{"formula": "SrZnAl2", "sg": "Cmcm, No. 63", "xc": "r2SCAN", "number of electrons in occupied 3d states per Zn atom": 9.9, "EF-referenced center of mass of the occupied Zn 3d partial DOS [eV]": -8.05, "number of electrons in occupied 3p states per Al atom": 2.8, "EF-referenced center of mass of the occupied Al 3p partial DOS [eV]": -2.87}
{"formula": "TlH2AsO4", "sg": "I-42d, No. 122", "xc": "r2SCAN", "theoretical smallest direct band-gap energy Eg,dir [eV]": 4.77, "theoretical band gap with SOC [eV]": 4.43}